{"formula": "4H-SiC", "sg": "P63mc", "case": "As on C's site, on the 2b site with 4 Si neighbours at a mean 1.88 Å", "xc": "r2SCAN", "shortest As–Si bond length, q = +1 [Å]": 2.18, "As off-site displacement, q = +1 [Å]": 0.00}